Simulation summary

hexagonal GaN2PZr4 [P-6m2, #187] by DFT-r2SCAN → absorption of a small sphere in water (400 to 700 nm) 14 μm²/μm³, absorption of a small sphere in water (700 to 1350 nm) 5.0 μm²/μm³
rhombohedral AuPdS2 [R-3m, #166] by DFT-r2SCAN → absorption of a small sphere in water (400 to 700 nm) 16 μm²/μm³, absorption of a small sphere in water (700 to 1350 nm) 8.2 μm²/μm³
hexagonal CaGaGe [P63/mmc, #194] by DFT-r2SCAN → absorption of a small sphere in water (400 to 700 nm) 13 μm²/μm³, absorption of a small sphere in water (700 to 1350 nm) 2.2 μm²/μm³
Sr2GaAl2 [C2/m] by DFT-r2SCAN → absorption of a small sphere in water (400 to 700 nm) 19 μm²/μm³, absorption of a small sphere in water (700 to 1350 nm) 6.4 μm²/μm³
orthorhombic PdSr [Pnma, #62] by DFT-r2SCAN → absorption of a small sphere in water (400 to 700 nm) 25 μm²/μm³, absorption of a small sphere in water (700 to 1350 nm) 6.9 μm²/μm³
tetragonal AuLa2Rh3Sb4 [P-4m2, #115] by DFT-r2SCAN → absorption of a small sphere in water (400 to 700 nm) 17 μm²/μm³, absorption of a small sphere in water (700 to 1350 nm) 7.9 μm²/μm³
orthorhombic CeIn2 [Imma, #74] by DFT-r2SCAN → absorption of a small sphere in water (400 to 700 nm) 14 μm²/μm³, absorption of a small sphere in water (700 to 1350 nm) 4.9 μm²/μm³
BaMg4Zn [Pmma] by DFT-r2SCAN → absorption of a small sphere in water (400 to 700 nm) 14 μm²/μm³, absorption of a small sphere in water (700 to 1350 nm) 4.5 μm²/μm³